formula	symmetry	method	remark	energy of mixing from InSbS3 and InBiS3 in the Pnma structure [meV/atom]
In4BiSb3S12	Pm	r²SCAN+D3(BJ)-ATM	-	1.568
BiIn2S6Sb	Pmn2_1	DFT-HSE06	doubtful: it includes the strain energy of another functional's geometry	1.075